Formula; Symmetry; Case; measured; Theory; Remark; Result
In (indium metal); R-3m, #166; NM calculation; "In (I4/mmm): cohesive energy = 244 kJ/mol, or 2.53 eV per atom (enthalpy of atomization); In (face-centred tetragonal, I4/mmm): density = 7.31 g/cm³ (293 K)"; r2SCAN meta-GGA; -; "ρ_calc 7.16 g/cm^3; E_coh 2.41 eV/atom; N(E_F) 0.444 per eV per atom"
TiGeNbTe4; Cm, #8; -; -; r2SCAN+rVV10; -; net spin moment 0.15 μ_B/atom
RhVS4; Pnma; -; -; HSE06+D3; -; "calculated direct band gap 1.33 eV; ρ_calc 4.91 g/cm^3"
sodium copper indium telluride NaCuIn2Te4; I-4, #82; -; -; HSE06 hybrid DFT; -; calculated band gap 1.32 eV
Cu3GeO4; C2/m; -; -; r2SCAN meta-GGA; -; atomic volume 11.2 Å³ per atom
PbGe2O6; P-31m, #162; -; -; r2SCAN meta-GGA; without LO-TO splitting; top zone-centre optical mode 703 cm^-1
barium iron ruthenium germanide Ba2Fe3RuGe4; C2, #5; double counting: fixed, bands: r2scan, kelvin: 600; -; r2SCAN+DMFT at 600 K with a fixed double counting, paramagnetic; -; "DMFT spectral gap in the paramagnetic state 0.0 eV; largest screened local moment along one axis from paramagnetic DMFT 1.43 Bohr magnetons; highest DMFT-calculated instantaneous local moment along the quantization axis 2.16 Bohr magnetons"
Sr2AuCdSnBi; P3m1, #156; -; -; r2SCAN+rVV10; -; "ρ_calc 7.94 g/cm^3; E_hull (compound itself excluded from the hull) 57 meV atom⁻¹; E_coh 3.23 eV/atom; N(E_F) 0.03 per eV per atom"
HB3O5; P21, #4; -; -; r2SCAN meta-GGA; -; bulk modulus 162 GPa
Sc7HfO4N4; R-3m; -; -; r2SCAN meta-GGA; -; E_f -2.71 eV/atom
NbWMn4GaGe; R3m, #160; -; -; r2SCAN+rVV10; -; "ρ_calc 9.27 g/cm^3; E_hull (compound itself excluded from the hull) 204 meV atom⁻¹; E_coh 4.57 eV/atom; N(E_F) 0.38 per eV per atom"
titanium silicide Ti2Si5; I4/mmm, #139; -; -; r2SCAN meta-GGA; -; net spin moment 0.00 μ_B/atom